| Formula | Space group | Case | Functional | Remark | Result | measured |
|---|---|---|---|---|---|---|
| trigonal Co₈Mg₃Nb | #156 | neutral Co-on-Mg antisite defect (next to 12 Co, 3 Mg and 1 Nb), supercell of 36 atoms | r2SCAN | - | average outward displacement of the defect's nearest neighbors -0.039 Å; greatest distance moved by any host atom 0.140 Å | - |
| LiSnBr3 | Cmc21 | sheet, 2 layers | HSE12 | - | calculated band gap E_g 3.85 eV | - |
| Ga₄PdPtSc₂ | - | film with its surfaces parallel to the (010) planes, around 8 Å in thickness, indices relative to the ordered structure's axes, outermost Ga exchanged for In | HSE06 | - | calculated band gap E_g 0.00 eV | - |
| monoclinic In₃La₂S₆Y | #12 | - | HSE06 | - | E_f -1.55 eV atom⁻¹ | - |
| tetragonal HfMg₂Sc₃ | #123 | - | r2SCAN | doubtful | VRH Poisson's ratio 0.235 | - |
| TiGeO4 | Cmmm | - | WC | - | calculated band gap E_g 1.15 eV | - |
| MgRh2In | P4/mmm | neutral In-on-Rh antisite, 32-atom cell | HSE06 | - | density of electronic states g(E) within roughly 0.4 eV on either side of the Fermi level 0.192 states/eV per atom | - |
| CGe₃ | - | film with its surfaces parallel to the (11-20) planes, ~7 Å thick ({110} of the parent cubic lattice), outermost Ge replaced by Sn | HSE12 | - | workfunction 4.32 eV | - |
| Ti2Ni3 | Cmcm | (001) surface, 4.3 Å film | r2SCAN | - | surface formation energy 1.96 J m⁻² | - |
| Ca3In3Sn2 | Cmcm | (010) surface, 11.6 Å film | HISS | - | density of electronic states g(E) within roughly 0.2 eV on either side of the Fermi level 0.317 states/eV per atom | - |
| Sc2AsO | R-3m | - | AM05 | - | E_f -2.04 eV atom⁻¹ | - |
| monoclinic Cd₄Hg₆SSe₄Te₅ | #6 | - | PET-OMat-S (machine-learned potential) | - | atomic volume 33.1 Å³/atom | - |
| monoclinic AtBi | #12 | Bi-site As (3-fold site), on 1 of 12 sublattice sites | LDA | - | calculated E_gap (HOMO-LUMO) 0.080 eV | - |
| trigonal Ge₂Mo₃SiTi₃ | #157 | neutral Ti-on-Ge antisite defect, vs. pure elements, 27 atoms/cell | OFR2 | doubtful: it includes the strain energy of another functional's geometry | formation energy E_f 1.82 eV | - |
| phi-AgIn₂ | #140 | In-site Lu, on 1 of 16 sublattice sites | r2SCAN | - | substitutional energy -0.97 eV | - |
| trigonal Al₈LaMg₃ | #143 | neutral Mg-on-Al antisite defect (site 2 of 4), supercell of 36 atoms | HISS | - | density of electronic states g(E) within roughly 0.4 eV on either side of the Fermi level 0.347 states/eV per atom | - |
| ceria (CeO₂) | - | (1 1 1) slab, slab thickness = 6.2 Å | HSE06 | - | conduction band minimum below the vacuum level 3.58 eV | CeO2 (Fm-3m): electron affinity 4 eV (from conduction band minimum versus vacuum) |
| tetragonal CoIrW₂ | #123 | neutral Ir vacancy defect, supercell of 32 atoms | r2SCAN | - | average outward displacement of the defect's nearest neighbors -0.038 Å; greatest distance moved by any host atom 0.087 Å | - |
| triclinic O₄TaZr | #2 | Zr-site vanadium, on 1 of 6 sublattice sites | PBEsol | doubtful | net spin magnetisation per cell 2.474 μB | - |
| HfPd6Zn5 | Cmmm | (010) surface, 18.1 Å film | rev-vdW-DF2 | doubtful: it includes the strain energy of another functional's geometry | surface formation energy 1.59 J m⁻² | - |
| InGa2TeSe2 | P3m1 | - | r²SCAN+D3(BJ) | - | lattice constant a 3.956 Å; length of lattice vector c 24.89 Å | - |
| Cs2IrPdO6 | P-3m1 | neutral Pd interstitial, 30-atom cell | PBEsol | not the ground state | calculated E_gap (HOMO-LUMO) 0.000 eV | - |
| hexagonal AsNiPZr₂ | #194 | - | r²SCAN+rVV10 | - | density of electronic states g(E) within roughly 0.4 eV on either side of the Fermi level 0.258 states/eV per atom | - |
| orthorhombic ordered MoS₀.₅Te₁.₅ | #31 | - | r²SCAN+rVV10 | - | electron effective mass 0.61 m_e | - |